First-principles data

According to r2SCAN+rVV10, SrCa2SnSe4 in P2/m has an E_above_hull of 42 meV atom⁻¹, a cohesive energy per atom of 4.42 eV/atom, a mass per unit volume of 4.56 g cm⁻³ and a formation energy E_f calculated with spin–orbit coupling (SOC) of -1.839 eV/atom.